Simulation summary

bare (100) surface of TiN, ordered monolayer of the sulfonic acid C8H18O3S (R-SO3H → RSO3* + ½ H2, R = octyl), surface density 3.2 molecules per nm², 2 in each cell by BEEF-vdW on rev-vdW-DF2 geometries (remark: this kind of calculation missed its lab check; such changes were mostly too negative) → work function change upon coating 0.54 eV
zinc-blende carborundum, Fe_Si center, 3C polytype, charge -1, spin 5/2, about Td symmetry, nucleus: C with 4 Si at 1.87 to 1.89 Å, 4.77 Å from the atom with the most spin, mean of 12 alike by r2SCAN on HSE06 geometries → Voronoi spin population of the atom 0.017 electrons
reaction Mo(CH3NCH2)(N(CH3)2)* → Mo(N(CH3)2)* + CH3NCH2* on Si-terminated Mo5Si3(110) by RPBE//rev-vdW-DF2 → Ea from the adsorbed reactant 0.97 eV
amorphous In-Zn oxide (In:Zn = 1:2), In atom (bonded to 5 O; to 6 O without the defect; 2.43 Å from the defect) at an O vacancy (charge +2; the missing O was bonded to 2 In and 2 Zn; nearest metals Zn at 2.1 Å, Zn at 2.3 Å, In at 2.4 Å, In at 2.4 Å and Zn at 2.8 Å) by r²SCAN (remark: not checked against measurements; a learned potential made the glass; includes a lasting rearrangement of the glass; without the cell's charged background, about 0.2 eV higher per unit of positive charge; with the core hole its sign may differ) → initial-state In 1s core-level shift (CLS) from the mean In binding energy in the defect-free film 0.09 eV, defect-induced initial-state shift in the In 1s binding energy of the same atom 0.11 eV